Simulation summary

Calculations on Ta₅W₄Cu (space group P4/mmm) with r2SCAN meta-GGA yield a cell volume per atom of 16.5 Å³/atom.
With rev-vdW-DF2, we obtain for TiPdNiAl (space group F4̄3m) (remark: doubtful: it includes the strain energy of another functional's geometry) an E_form of -0.66 eV atom⁻¹.
Calculations on Ga₃Al₂N₂P₃ (space group I4̄m2) with r2SCAN+D3(BJ) yield a calculated energy band gap of 0.38 eV.
Calculations on Ni2Si3 (space group P-4c2) with DFT (PBEsol) yield a density of states N(E) averaged over approximately E_F ± 0.4 eV of 0.388 states/eV per atom.
Calculations on NbCrB₂ (space group Pm) with MACE-MPA-0 (machine-learned potential) yield a cell volume per atom of 10.1 Å³/atom.
Calculations on the (112̄0) facet of FeCo₃Ni₂ (space group P3m1) (slab thickness = 6.1 Å) with HSE06 hybrid DFT yield a net magnetization of 1.74 μB per atom.
With PBEsol+DMFT, we obtain for AgNiSO₄F (space group P1̄) a largest paramagnetic-state d-shell local moment at long times of 1.907 μ_B and a highest instantaneous on-site magnetic moment of the d electrons of 1.932 μ_B.
Calculations on a bismuth substitutional on arsenic (site 4 of 4) in Zr₇As₄ (space group P1̄) (sublattice concentration 1/16) with HSE06 hybrid DFT yield a density of states N(E) averaged over approximately E_F ± 0.4 eV of 0.494 states/eV per atom.
Calculations on Ag2In2STe3 (space group C2) with HSE06 hybrid DFT yield a calculated energy band gap of 1.07 eV.
Calculations on a neutral O vacancy (next to 2 Bi and 2 Cu) in Cu2Bi5O12 (space group C2/m) (38-atom cell, from the pure elements) with r2SCAN meta-GGA yield a formation enthalpy of 0.51 eV.
With r2SCAN meta-GGA, we obtain for In₈Al₄P₆Sb₃As₃ (space group Cm) a conduction-band effective mass of 0.07 mₑ.
With r2SCAN meta-GGA, we obtain for Ta3WRu2 (space group P4/mmm) a lattice parameter along the a axis of 3.189 angstrom, a length of lattice vector c of 9.498 angstrom, a density of 15.97 g/cc, a mean nearest-neighbour distance of 2.733 angstrom and a shortest interatomic distance of 2.722 angstrom.
With N12, we obtain for a neutral missing tungsten atom (next to 8 Al and 4 Cu) in W₃MoCu₂Al₁₀ (space group P4/mmm) (32-atom supercell) a density of states N(E) averaged over approximately E_F ± 0.4 eV of 0.266 states/eV per atom.
Calculations on neutral antisite calcium on the strontium sublattice in SrCaSi (space group F4̄3m) (24-atom supercell) with HSE06 hybrid DFT yield a calculated largest energy gap near the Fermi level of 0.937 eV and a calculated HOMO-LUMO energy gap ΔE_HL of 0.937 eV.
Calculations on a neutral missing sulfur atom (site 6 of 8) in CdHg₃Zn₄S₈ (space group P3m1) (48-atom cell, μ_i = μ_i(pure element)) with HSE06 hybrid DFT (remark: doubtful: it includes the strain energy of another functional's geometry) yield a formation enthalpy of 3.77 eV.
Calculations on the (001) facet of SnGe₅ (space group P2₁/m) (10.1 Å thick hydrogen-passivated film) with DFT-LDA yield an electron work function of 4.50 eV.
With rVV10, we obtain for a neutral H interstitial in Bi3SbS2Te4 (space group P1) (30-atom cell, from the pure elements) a formation enthalpy of 0.68 eV.
Experimentally, InGaZnO4 (phase not stated) has a band gap of 3.4 eV. Calculations on InGaZnO₄ (space group R3m) with HSE06 hybrid DFT yield a calculated largest energy gap near the Fermi level of 3.035 eV and a calculated HOMO-LUMO energy gap ΔE_HL of 3.035 eV.
With rVV10, we obtain for a chromium substitutional on molybdenum (next to 6 Se) in NbMo₃Se₄Te₄ (space group P3m1) (sublattice concentration 1/9) a density of states N(E) averaged over approximately E_F ± 0.4 eV of 0.392 states/eV per atom and a maximum local spin moment of 1.290 μ_B.
Calculations on a neutral missing carbon atom in zinc-blende SnC (space group F4̄3m) (32-atom supercell, C-rich conditions) with DFT (PBEsol) yield a formation enthalpy of 0.97 eV.
Calculations on Y₂S₂Se (space group Immm) with DFT-LDA yield a compression modulus of 58 GPa.
With DFT (PBEsol), we obtain for S substituting for C in PuNiC2 (space group Amm2) (25% S) a density of states N(E) averaged over approximately E_F ± 0.4 eV of 1.561 states/eV per atom, a spin polarization ratio near the Fermi energy of 83.86 %, a total spin magnetic moment of the cell of 9.955 μ_B and a maximum local spin moment of 4.303 μ_B.
With r2SCAN+D3(BJ), we obtain for a neutral missing aluminum atom (next to 5 Al, 4 Cu and 2 Ir) in Ir₂Cu₃Al₅ (space group C2/m) (30-atom cell, μ_i = μ_i(pure element)) a formation enthalpy of 2.83 eV.
Calculations on MnFePt₂Ni₈ (space group C2/m) with HSE06 hybrid DFT yield a cell volume per atom of 12.3 Å³/atom.
With r2SCAN+rVV10, we obtain for an antimony substitutional on molybdenum (3-fold site) in MoVS₃Te (space group P3m1) (sublattice concentration 1/6) a density of states N(E) averaged over approximately E_F ± 0.4 eV of 0.359 states/eV per atom, a spin polarization ratio near the Fermi energy of -2.62 %, a total spin magnetic moment of the cell of 5.739 μ_B and a maximum local spin moment of 1.197 μ_B.
With DFT (PBEsol), we obtain for Mg2Sc2Ti (space group Fmmm) a density of states N(E) averaged over approximately E_F ± 0.4 eV of 0.930 states/eV per atom.
Calculations on an indium substitutional on tantalum in L12 TaRh₃ (sublattice concentration 1/8) with DFT-LDA yield a density of states N(E) averaged over approximately E_F ± 0.4 eV of 0.679 states/eV per atom.
With r2SCAN meta-GGA, we obtain for Li substituting for Cu in Cu2GaAlTe4 (space group I-42m) (1 in 8) a lattice parameter along the a axis of 6.048 angstrom, a length of lattice vector c of 12.09 angstrom, an average distance from the dopant site to its 4 nearest neighbors of 2.662 angstrom and a ΔV_atom/V_atom of 0.863 %.
With r2SCAN meta-GGA, we obtain for a chromium substitutional on niobium in NbPt₂ (space group Immm) (sublattice concentration 1/9) a lattice parameter along the a axis of 2.811 angstrom, a b-axis length of 3.942 angstrom, a length of lattice vector c of 8.508 angstrom, an average distance from the dopant site to its 12 nearest neighbors of 2.798 angstrom and a ΔV_atom/V_atom of -0.699 %.
With r2SCAN meta-GGA, we obtain for SbN2Te2 (space group P-1) a density of states N(E) averaged over approximately E_F ± 0.4 eV of 0.359 states/eV per atom.
With r2SCAN meta-GGA, we obtain for a neutral missing silicon atom in Ge₁₅Si (space group Cm) (64-atom supercell, Ge-rich conditions) (remark: doubtful: the k-mesh, or the interpolation on it, may be too coarse) a formation enthalpy of 3.00 eV.
Calculations on BaRh₂Ge₂ (space group I4/mmm) with PET-OMAD-S (machine-learned potential) yield a cell volume per atom of 20.5 Å³/atom.